Task: estimate the HSE06+BSE result for AlGaB2N4 in Amm2 ((001) biaxial strain, ε = -0.8%).
Answer: refractive index at 589 nm including excitonic effects 2.289

Q: What does HSE06+BSE give for SnBa2O4 in Pbam?
A: The refractive index at 589 nm including excitonic effects is 2.108.